Formula & Symmetry & Case & Functional & Remark & Result \\
\hline
ordered Sn$_{0.5}$Ge$_{0.5}$ & C2/m & - & mBEEF & - & calculated energy gap 0.00 eV \\
ZnLi$_2$Ba$_3$ & P4/mmm & - & HSE06 & - & E$_f$ -0.04 eV/atom \\
SnZnMn & P4/nmm & in the unit cell of MnZnGe & HSE06 & - & density of electronic states g(E) within roughly 0.2 eV on either side of the Fermi level 0.304 states/eV per atom; spin polarization near the Fermi level -33.55 %; maximum local spin moment 4.034 μ_B \\
Cd3ZnO4 & I4/mmm & - & PBEsol & - & E$_f$ -1.10 eV/atom \\
AuScO$_2$ & R$\bar{3}$m & (0001) in-plane biaxial strain of +2% & r2SCAN & - & perpendicular strain ε$_⊥$ along the (0001) normal -1.163 % \\
SnCaBa$_2$SeS$_3$ & Pm & - & PET-MAD-S 1.6 (machine-learned potential) & - & volume per atom 29.1 Å^3/atom \\
aluminum tetraoxycarbide & Cmc2$_1$ & (001) in-plane biaxial strain of +1% & r2SCAN & - & total (electronic + ionic) dielectric constant 6.0 \\
TiCoCuAl & Pmmm & - & PET-OMat-S (machine-learned potential) & without LO-TO splitting & ω$_{max}$(Γ) 336 cm-1 \\
RhNaS$_2$ & P$\bar{3}$m1 & - & PBEsol & - & compression modulus 74 GPa \\
ScYN2 & Cmmm & - & PET-OMAD-S (machine-learned potential) & without LO-TO splitting & ω$_{max}$(Γ) 561 cm-1 \\
AcSCl & F$\bar{4}$3m & (111) in-plane biaxial strain of +1% & PET-OMat-S (machine-learned potential) & - & strain energy 1.185 meV atom⁻¹; average in-plane stress (σ$_{xx}$ + σ$_{yy}$)/2 (tensile > 0) 0.637 GPa \\
Ru$_5$V$_2$W & Fmm2 & - & PBEsol & - & volume per atom 13.6 Å^3/atom \\